otherwise H-covered Si(110), band of the bend of SiH bonded to Ge and two Si (2 modes per cell) at the reacting site before the step GeH3* → GeH* + H2(g) (at two bonded surface atoms (Ge-GeH3 and Ge-H)), 1.3 nm² cell by r2SCAN+rVV10 => intensity-weighted mean harmonic frequency 630 cm-1, ω_harm (D in place of H) 475 cm-1